First-principles data

Task: estimate the transition-state theory on r2SCAN+rVV10 result for the Ru monomer on Ta(110) with a quarter of the first-layer atoms replaced by In (remark: not checked against measurements; the added element's arrangement is assumed; the prefactor is assumed, and may be tenfold off).
Answer: exchange frequency per pathway with a surface atom at 25 °C 1.6e-14 s⁻¹, exchange frequency per pathway with a surface atom at 100 °C 3e-09 s⁻¹, exchange frequency per pathway with a surface atom at 250 °C 0.0031 s⁻¹ and exchange frequency per pathway with a surface atom at 400 °C 6.7 s⁻¹

Q: What does transition-state theory on PBEsol with r2SCAN+rVV10's prefactor give for a single Mo adatom on Cu(110) under 1.5% of biaxial tension (remark: not checked against measurements; the adatom is metastable, as it's lower once it enters or rearranges the surface; the prefactor is assumed, and may be tenfold off)?
A: The exchange frequency per pathway with a surface atom at 25 °C is 1.1e+09 s⁻¹, the exchange frequency per pathway with a surface atom at 100 °C is 4.8e+09 s⁻¹, the exchange frequency per pathway with a surface atom at 250 °C is 2.5e+10 s⁻¹ and the exchange frequency per pathway with a surface atom at 400 °C is 6.3e+10 s⁻¹.

Q: What does transition-state theory on r2SCAN+rVV10 give for an isolated Mo adatom on Mo(110) with 0.25 ML of Ga substituted into the surface layer (remark: not checked against measurements; the added element's arrangement is assumed; the prefactor is assumed, and may be tenfold off)?
A: The exchange frequency per pathway with a surface atom at 25 °C is 1.6e-07 s⁻¹, the exchange frequency per pathway with a surface atom at 100 °C is 0.0012 s⁻¹, the exchange frequency per pathway with a surface atom at 250 °C is 30 s⁻¹ and the exchange frequency per pathway with a surface atom at 400 °C is 8400 s⁻¹.

Task: estimate the transition-state theory on r2SCAN+rVV10 result for the Cu monomer on W(110) with a quarter of the first-layer atoms replaced by Bi (remark: not checked against measurements; the adatom is metastable, as it's lower once it enters or rearranges the surface; probably depends on the cell's size; the added element's arrangement is assumed; the prefactor is assumed, and may be tenfold off).
Answer: exchange frequency per pathway with a surface atom at 25 °C 0.069 s⁻¹, exchange frequency per pathway with a surface atom at 100 °C 44 s⁻¹, exchange frequency per pathway with a surface atom at 250 °C 70000 s⁻¹ and exchange frequency per pathway with a surface atom at 400 °C 4.2e+06 s⁻¹

Task: estimate the transition-state theory on PBEsol with r2SCAN+rVV10's prefactor result for a Cu adatom on Al(100) (remark: the same calculation in r2SCAN+rVV10 missed its lab check on barriers; the prefactor is assumed, and may be tenfold off).
Answer: exchange frequency per pathway with a surface atom at 25 °C 9.5e+06 s⁻¹, exchange frequency per pathway with a surface atom at 100 °C 1.3e+08 s⁻¹, exchange frequency per pathway with a surface atom at 250 °C 2.7e+09 s⁻¹ and exchange frequency per pathway with a surface atom at 400 °C 1.4e+10 s⁻¹

Q: What does transition-state theory on PBEsol give for the Mo monomer on Ru(0001) with a quarter of the first-layer atoms replaced by Bi (remark: not checked against measurements; a lower route may have been missed; the adatom is metastable, as it's lower once it enters or rearranges the surface; the clean slab's structure differs between functionals; the added element's arrangement is assumed; the prefactor is assumed, and may be tenfold off)?
A: The exchange frequency per pathway with a surface atom at 25 °C is 4.5e-06 s⁻¹, the exchange frequency per pathway with a surface atom at 100 °C is 0.025 s⁻¹, the exchange frequency per pathway with a surface atom at 250 °C is 500 s⁻¹ and the exchange frequency per pathway with a surface atom at 400 °C is 130000 s⁻¹.

Q: What does transition-state theory on PBEsol give for an isolated Ir adatom on Ir(111) with 0.25 ML of Si substituted into the surface layer (remark: not checked against measurements; probably depends on the cell's size; the added element's arrangement is assumed; the prefactor is assumed, and may be tenfold off)?
A: The exchange frequency per pathway with a surface atom at 25 °C is 2.1e+06 s⁻¹, the exchange frequency per pathway with a surface atom at 100 °C is 5.2e+07 s⁻¹, the exchange frequency per pathway with a surface atom at 250 °C is 2.2e+09 s⁻¹ and the exchange frequency per pathway with a surface atom at 400 °C is 1.9e+10 s⁻¹.

Q: What does transition-state theory on PBEsol with r2SCAN+rVV10's prefactor give for a Mo adatom on Rh(100) (remark: the same calculation in r2SCAN+rVV10 missed its lab check on barriers; the prefactor is assumed, and may be tenfold off)?
A: The exchange frequency per pathway with a surface atom at 25 °C is 2.3e-05 s⁻¹, the exchange frequency per pathway with a surface atom at 100 °C is 0.065 s⁻¹, the exchange frequency per pathway with a surface atom at 250 °C is 560 s⁻¹ and the exchange frequency per pathway with a surface atom at 400 °C is 86000 s⁻¹.

Task: estimate the transition-state theory on r2SCAN+rVV10 result for an individual Au adatom on the (100) face of gold (remark: this method missed its lab check on barriers; the prefactor is assumed, and may be tenfold off).
Answer: exchange frequency per pathway with a surface atom at 25 °C 2.3e+07 s⁻¹, exchange frequency per pathway with a surface atom at 100 °C 2.3e+08 s⁻¹, exchange frequency per pathway with a surface atom at 250 °C 3.3e+09 s⁻¹ and exchange frequency per pathway with a surface atom at 400 °C 1.4e+10 s⁻¹

Q: What does transition-state theory on RPBE with PBEsol's prefactor give for a Co adatom on Pd(100) (remark: the same calculation in r2SCAN+rVV10 missed its lab check on barriers; the slab's magnetism may be an artefact; the prefactor is assumed, and may be tenfold off)?
A: The exchange frequency per pathway with a surface atom at 25 °C is 6000 s⁻¹, the exchange frequency per pathway with a surface atom at 100 °C is 360000 s⁻¹, the exchange frequency per pathway with a surface atom at 250 °C is 3.8e+07 s⁻¹ and the exchange frequency per pathway with a surface atom at 400 °C is 5.1e+08 s⁻¹.